First-principles data

At the ωB97M-V/SMD//B3LYP-D4 level, the first intermediate in the aqueous cleavage of the Sc-O bond of ScF2(H2O)-OSc(OH)2(H2O) (a cluster model of Sc2O3) by F⁻ (3 further explicit waters, etchant at 1 mol/L, a path on which the metal first binds the new group; at this point: with the bond whole and a new group other than water on the metal) shows a Sc-O Wiberg bond order (bond to the leaving group) of 0.41, an intrinsic atomic orbital charge on the central Sc of 1.40 e and an intrinsic atomic orbital charge on the leaving O of -0.88 e.